Simulation summary

When an In dopant on a Pb site in triclinic SbPbF7 (No. 2) (site fraction 1/4) is calculated with DFT-HSE06, the theoretical largest energy gap near the Fermi level is 2.806 eV, the theoretical energy gap between occupied and unoccupied states is 1.923 eV, the cell spin magnetic moment is 1 Bohr magnetons and the maximum local spin moment is 0.240 Bohr magnetons.

When a (100)-oriented tetragonal MoRh4Pt4 surface (No. 139) (film thickness 16.3 Å) is calculated with DFT-PBEsol, the E_surf is 2.72 J/m2.

We ran HISS on a (100)-oriented monoclinic ZrPd6Au2 surface (No. 12) (film thickness 8.4 Å) and found that its theoretical VBM–CBM gap is 0.00 eV.

We ran r2SCAN+rVV10 on MgNiSi (P4/nmm) and found that its formation energy from the elements is -0.38 eV per atom.